Calculated properties

PBEsol on r²SCAN geometries run on substitutional Ga on the Ti site in amorphous Ti42Si8N50, mean over sites (remark: not checked against measurements; a learned potential made the glass; only 2 sites gave a value; sites were chosen for an easy hop of the host's atom) finished: binding energy to a neighboring Ti vacancy (positive = attractive) = 0.12 eV
r2SCAN meta-GGA run on Pt on Ti's site in amorphous TiN, mean over sites (remark: not checked against measurements; a learned potential made the glass; only 1 site gave a value; sites were chosen for an easy hop of the host's atom) finished: binding energy to a neighboring Ti vacancy (positive = attractive) = 0.02 eV